{"compound": "adsorbate-free Rh (111) facet", "system": "surface Rh atom (bonded to 9 Rh, and to N of the adsorbate; 0.1 Å above the adsorbate-free surface's top heavy atom; one of 2 alike) beside the adsorbed product of the step NH2* → NH* + H* (earlier: NH2 is adsorbed alone), adsorbed at a surface density of 1.01 × 10¹⁴ per cm²", "method": "RPBE ΔSCF on r2SCAN+rVV10 geometries", "remark": "the product may have lower forms", "binding energy of the Rh 3d5/2 photoemission line (zero at the Fermi level, calibrated using one measured line) [eV]": 307.15, "Rh 3d5/2 binding energy shift relative to the substrate peak [eV]": -0.07}